Task: estimate the PET-OMat-S (machine-learned potential) result for WV$_{3}$O$_{8}$ (Immm).
Answer: shear modulus (VRH average) 84.29 GPa, Hill-averaged Young's modulus 221.5 GPa, Poisson's ratio (Hill) 0.314, polycrystalline longitudinal sound velocity 7.299 km s⁻¹, transverse sound velocity v$_{t}$ of the polycrystalline aggregate 3.803 km s⁻¹ and elastic-constant Debye temperature T$_{D}$ 569.1 K

Q: What does DFT-r2SCAN give for ordered CdS$_{0.5}$Te$_{0.5}$ (R3m) (ordered R3m structure with 38% unlike-atom pairs)?
A: The V/N is 30.1 Å3/atom.

Task: estimate the DFT-PBEsol result for HfMnCoSn (F$\bar{4}$3m).
Answer: lowest zone-centre optic mode frequency (negative when imaginary) 169.5 cm^-1

Task: estimate the HISS+SOC result for ZrIr2Co (P4/mmm).
Answer: lowest zone-centre optic mode frequency (negative when imaginary) 141.8 cm^-1